| crystal | space group | system | functional | remark | result |
|---|---|---|---|---|---|
| tetragonal tantalum molybdenum boride (TaMo2B2) | P4/mbm, #127 | neutral molybdenum monovacancy, molybdenum chemical potential at its upper limit | DFT-r2SCAN | - | unrelaxed formation energy E_f 2.86 eV; change in net magnetic moment 0.0 μ_B |
| tetragonal tritin tetroxide (Sn3O4) | P42/mbc, #135 | tin monovacancy, Wyckoff site 8h, x = 0.15, y = 0.17, z = 0, growth conditions giving the lowest defect formation energy | r2SCAN with HSE06 band edges | further charges may be stable | formation energy with the Fermi level at midgap 2.24 eV |
| HfSe2.25S0.75 | P21/m, #11 | random mixed crystal | DFT-HSE06 | - | calculated E_gap with SO coupling 1.16 eV; calculated minimum direct band gap 1.54 eV; calculated bowing parameter b of the energy gap 0.45 eV |
| struvite (NH4MgPO4·6H2O) | - | lithium incorporated on the magnesium sublattice | DD-RSH-CAM | further charges may be stable | transition level ε(+/0) measured from the VBM 3.37 eV; transition level ε(+/0) measured down from the CBM 6.50 eV; transition level ε(0/-) measured from the VBM 3.52 eV; transition level ε(0/-) measured down from the CBM 6.34 eV |
| BaAu2O4 | I41/a | (001) surface, ending in half a plane of O over 2 Au, from the bulk band edges | DFT-r2SCAN | - | conduction band minimum below the vacuum level 4.84 eV |
| ScxV1−xN (x = 0.5) | Fm-3m, #225 | random mixed crystal | DFT-r2SCAN | - | average nearest-neighbor distance d(Sc–N) 2.19 Å; average nearest-neighbor distance d(V–N) 2.14 Å |
| hexagonal Ti5Ga3 intermetallic | P63/mcm, #193 | (10-11) slab, outermost layer Ga, subsurface Ti and Ti | DFT-r2SCAN | - | surface energy 1.99 J/m^2 |
| cubic N2Si | Pa-3, #205 | hydrogen in an interstitial position, at the defect's most favorable μ limit | r2SCAN with HSE06 band edges | - | charge-state +1 formation energy (EF at the VB maximum) 1.64 eV; charge-state 0 formation energy (EF at the VB maximum) 4.39 eV; charge-state -1 formation energy (EF at the VB maximum) 6.81 eV |
| (AgxCu1−x)2ZnSiS4 (x = 0.25) | Pc, #7 | random mixed crystal | DFT-HSE06 | - | calculated E_gap with SO coupling 2.97 eV; calculated bowing parameter b of the energy gap 0.42 eV |
| MgBeSn2As4 | I-4 | C on As's site | r2SCAN+rVV10 with HSE06 band edges | - | transition level ε(0/-) measured from the VBM 0.04 eV; transition level ε(0/-) measured down from the CBM 1.23 eV |
| triclinic hafnium zirconium oxide (Hf3ZrO8) | P-1, #2 | zirconium monovacancy | r2SCAN with HSE06 band edges | further charges may be stable | emission linewidth at 300 K for electron capture by the -3 charge state 0.75 eV |
| trigonal manganese iron germanide (MnFeGe) | P-3m1, #164 | - | DFT-r2SCAN | - | Fe magnetic moment 1.99 μ_B |
| monoclinic AsF4KO (11-1) | P21/c, #14 | outermost layer F (out of 3 F), subsurface 2 F (out of 3 F) and O, from the bulk band edges | DFT-HSE06 | - | E_vac − E_VBM 9.70 eV |
| orthorhombic calcium orthostannate (Ca2SnO4) | Imma, #74 | calcium monovacancy, 4e site, x = 0, y = 0.25, z = 0.61, in the growth limit that most favours the defect | r2SCAN with HSE06 band edges | - | formation energy with the Fermi level at midgap 3.33 eV |
| BaAl(BO3)F2 | P-62c | self-trapped hole | DFT-r2SCAN | - | self-trapping energy 1.19 eV; Et − Ev 2.92 eV; lattice distortion energy 1.73 eV |
| Bi2Al4O9 | Pbam | Sn on Bi's site, in the growth that favours it most | r2SCAN with HSE06 band edges | - | charge-state +1 formation energy (EF at the VB maximum) 0.12 eV; charge-state 0 formation energy (EF at the VB maximum) 1.55 eV; charge-state -1 formation energy (EF at the VB maximum) 3.71 eV |
| HoAl3(BO3)4 | R32 | (10-11) surface, ending in O over O and Al, from the bulk band edges | DFT-r2SCAN | 4f levels left out | conduction band minimum below the vacuum level 1.76 eV |
| MgxPt1−xS (x = 0.633) | Fm-3m, #225 | random mixed crystal | DFT-HSE06 | The cell didn't keep the structure that is given, since its atoms moved up to 2.1 Å from their sites and it was strained by 6%, so its values are those of a distorted form | calculated Eg 1.97 eV |
| rutile tin dioxide | - | fluorine–vacancy complex (F_O–V_Sn) | DFT-HSE06 | the host may rearrange around F_O–v_Sn(+1); the host may rearrange around F_O–v_Sn(0); F_O–v_Sn can rearrange into a lower defect | transition level ε(+/0) measured from the VBM 1.54 eV; transition level ε(+/0) measured down from the CBM 1.30 eV |
| rhombohedral rubidium niobium vanadium chloride (Rb2Nb6VCl18) | R-3, #148 | (10-11) slab, outermost layer Cl, subsurface V, from the bulk band edges | DFT-HSE06 | - | conduction band minimum below the vacuum level 4.12 eV |
| hexagonal titanium copper antimonide (Ti5CuSb3) | P63/mcm, #193 | neutral copper monovacancy, copper chemical potential at its upper limit | DFT-r2SCAN | - | unrelaxed formation energy E_f 0.86 eV |
| triclinic GeSe3Tl2 | P-1, #2 | germanium-on-selenium antisite, 2i site at (0.48, 0.6, 0.74), under the growth conditions most favorable for the defect | r2SCAN+rVV10 with HSE06 band edges | further charges may be stable | charge-state -2 formation energy (EF at the VB maximum) 4.22 eV |
| pyrite-type GeN2 (110) | - | outermost layer N, subsurface Ge2N2, from the bulk band edges | DFT-r2SCAN | - | E_vac − E_VBM 6.02 eV |
| cubic potassium yttrium fluoride (KY3F10) | Fm-3m, #225 | barium incorporated on the potassium sublattice | DFT-HSE06 | further charges may be stable | transition level ε(+/-) measured from the VBM 8.15 eV; transition level ε(+/-) measured down from the CBM 1.01 eV |
| cubic scandium dodecaboride (111) | - | outermost layer 6 B, subsurface 3 B and, on the other side, outermost layer 3 B, subsurface Sc | DFT-r2SCAN | - | average surface energy 3.14 J/m^2; isotropic part of the mean tensile surface stress 1.0 N/m |
| coesite (SiO2) | C2/c | interstitial Si, in the growth that favours it most | r2SCAN with HSE06 band edges | - | formation energy with the Fermi level at midgap 5.90 eV |
| orthorhombic sodium silver oxide (NaAg3O2) | Ibam, #72 | (010) slab, outermost layer a half layer of Ag, subsurface O, from the bulk band edges | DFT-HSE06 | - | conduction band minimum below the vacuum level 3.93 eV |
| tetragonal potassium ruthenium osmium phosphide (K2RuOsP2) | P-4m2, #115 | - | r2SCAN+rVV10 | - | average volume per atom 27.1 Å³ per atom |
| triclinic Gd2O14S2Te2Zn (010) | P-1, #2 | outermost layer O, subsurface O and OTe | DFT-r2SCAN | - | surface energy 0.36 J/m^2 |
| orthorhombic CsErS4Si (001) | P212121, #19 | outermost layer Cs, subsurface S | r2SCAN+rVV10 | - | Δz of surface Cs (positive away from the slab center) -0.18 Å |
| NiAs-type aluminum arsenide (10-11) | - | outermost layer a half layer of Al, subsurface As | DFT-r2SCAN | - | workfunction 5.04 eV |
| rhombohedral potassium hexanitroruthenate(II) (K4Ru(NO2)6) | R-3, #148 | (10-14) slab, outermost layer O, subsurface O, K (out of KN), N (out of KN), O and K, from the bulk band edges | DFT-HSE06 | - | conduction band minimum below the vacuum level 2.60 eV |